First-principles data

Q: What does phonons at Γ and the response to a field (r²SCAN) give for MgZn₂Se₃ (space group Cc, No. 9)?
A: The ε_s (AMSET input) is 8.5 and the effective polar optical phonon energy is 33 meV.

Task: estimate the r2SCAN result for AuTl₂Sn₃ (space group Cm, No. 8).
Answer: average volume per atom 28.0 Å3/atom

Q: What does r2SCAN give for CaIn₂O₄ (space group Pnma, No. 62)?
A: The ΔE_f is -2.27 eV/atom.

Task: estimate the HSE06 result for Zn₄Te₃Se (space group P-43m, No. 215).
Answer: ΔE_f -0.67 eV/atom

Q: What does Ziman's formula (on r²SCAN's electron-phonon coupling, with PBEsol's spin-orbit correction) give for ScTe (space group P6₃/mmc, No. 194)?
A: The r2SCAN phonon-limited temperature coefficient of resistivity α at 300 K with any correction for spin-orbit coupling is 0.357 % per K.

Q: What does r2SCAN give for Pb₃As₂ (space group R-3m, No. 166)?
A: The v_F (rms) is 6.62 10⁵ m/s, the plasma frequency along the a axis is 2.47 eV, the plasma frequency ω_p along b is 2.47 eV, the plasma frequency ω_p along c is 2.51 eV and the r2SCAN mean in-plane plasma frequency ω_p,∥ is 2.47 eV.

Q: What does r²SCAN with the gap of HSE06, with independent particles give for Gd5Mo2O12 (space group C2/m)?
A: The film extinction coefficient at 193 nm is 0.62 and the Re(ñ) of the film at 193 nm is 2.33.

Task: estimate the r²SCAN+rVV10 result for In₃SbTe₂ (space group Immm, No. 71).
Answer: crystal density 6.92 g/cm3, energy relative to the most stable decomposition products 43 meV per atom, cohesion energy 2.94 eV/atom and N(E_F) 0.27 per eV per atom

Task: estimate the HSE06 with spin-orbit coupling where it matters, at 300 K result for InAsSe (space group Pnma).
Answer: electron density-of-states effective mass (HSE06) 0.40 m_e

Task: estimate the HSE06 result for Ag₂Ga₂SeS₃ (space group C2, No. 5).
Answer: calculated min. direct gap 2.01 eV, crystal density 4.88 g/cm3 and energy relative to the most stable decomposition products 4 meV per atom

Q: What does a model fitted to full electron-phonon transport (PBEsol, on bands fitted to HSE06's) give for Zn₄O₃S (space group I-42m, No. 121)?
A: The n-type PF_max (averaged over directions, model fitted to full electron-phonon matrix elements) is 5.3 μW/(cm K²).

Task: estimate the r2SCAN result for a (110)-oriented surface of BaZn₂O₃ (space group Immm, No. 71).
Answer: surface energy 0.89 J m-2

Task: estimate the r2SCAN result for CaMgGeO₄ (space group Pnma, No. 62).
Answer: a-axis lattice thermal conductivity at 300 K (r2SCAN, phonon BTE) 5.09 W m-1 K-1, lattice thermal cond. κ_latt ∥ b (T = 300 K, r2SCAN, Boltzmann eq.) 7.41 W m-1 K-1, lattice contribution to the c-axis thermal conductivity at 300 K from Boltzmann transport theory at the r2SCAN level 7.97 W m-1 K-1, phonon MFP at 50% of cumulative κ_L at 300 K from the Boltzmann transport equation with r2SCAN 43.7 nm, isotopically pure average lattice thermal conductivity at 300 K (r2SCAN, BTE) 6.94 W m-1 K-1 and 4-phonon to total scattering rate ratio for heat-carrying modes (phonon BTE, r2SCAN, 300 K) 3.2 %

Q: What does r²SCAN+rVV10 give for Pr4AgTe3 (space group Cmmm)?
A: The crystal density is 6.87 g/cm3, the energy relative to the most stable decomposition products is 24 meV per atom and the N(E_F) is 0.79 per eV per atom.

Q: What does r²SCAN+rVV10 give for Hg₃CdSe₄ (space group Pmn2₁, No. 31)?
A: The net magnetic moment μ is 0.00 μB per atom.

Q: What does r2SCAN give for Hf₈C₂N₃ (space group C2/m, No. 12)?
A: The average volume per atom is 14.6 Å3/atom.